DFT results

HSE06 hybrid DFT predicts that an oxygen interstitial next to titanium at the hafnium position in o-HfO2 (Pca21) (charge -1, spin 1/2, about C1 symmetry, nucleus: Hf with 7 O at 2.06 to 2.23 Å, 2.06 Å from the atom with the most spin) (remark: this charge is never the stable one; the electron may be partly the host's own; the isotropic part lacks core polarization) has a smallest-magnitude principal value of the ¹⁷⁷Hf hyperfine tensor of -9.69 MHz, an intermediate-magnitude principal value of the ¹⁷⁷Hf hyperfine tensor of -9.94 MHz and a principal component of A(¹⁷⁷Hf) with the largest absolute value of -11.1 MHz.
HSE06 hybrid DFT predicts that C on O's site next to Mg on Hf's site in HfZrO4 (Pc) (polar orthorhombic phase, Hf and Zr in alternate (001) planes, charge +1, spin 1/2, on the O site with 2 Hf and 1 Zr at a mean 2.11 Å, about C1 symmetry, nucleus: Hf with 6 O at 2.10 to 2.27 Å and 1 C at 2.26 Å, 2.26 Å from the atom with the most spin) (remark: this charge is never the stable one; the isotropic part lacks core polarization) has a smallest-magnitude principal value of the ¹⁷⁷Hf hyperfine tensor of -3.22 MHz, an intermediate-magnitude principal value of the ¹⁷⁷Hf hyperfine tensor of -15.3 MHz and a principal component of A(¹⁷⁷Hf) with the largest absolute value of -16.0 MHz.
HSE06 hybrid DFT gives zinc at the indium position next to hafnium at the indium position in bixbyite In2O3 (Ia-3) (charge +1, spin 1/2, on the In site with 6 O at a mean 2.19 Å and the In site with 6 O at a mean 2.19 Å, about C1 symmetry, nucleus: Hf with 6 O at 2.04 to 2.20 Å, part of the defect, 5.07 Å from the atom with the most spin) (remark: a lower, rearranged state exists; the isotropic part lacks core polarization) a smallest-magnitude principal value of the ¹⁷⁷Hf hyperfine tensor of -0.24 MHz, an intermediate-magnitude principal value of the ¹⁷⁷Hf hyperfine tensor of -0.36 MHz and a principal component of A(¹⁷⁷Hf) with the largest absolute value of -0.43 MHz.
HSE06 hybrid DFT predicts that hydrogen at an interstitial site next to phosphorus at the silicon position in hafnon (HfSiO4) (charge -1, spin 1/2, about C1 symmetry, nucleus: Hf with 8 O at 2.09 to 2.33 Å, 3.76 Å from the atom with the most spin) (remark: this charge is never the stable one; the isotropic part lacks core polarization) has a smallest-magnitude principal value of the ¹⁷⁷Hf hyperfine tensor of 11.8 MHz, an intermediate-magnitude principal value of the ¹⁷⁷Hf hyperfine tensor of 12.2 MHz and a principal component of A(¹⁷⁷Hf) with the largest absolute value of 16.5 MHz.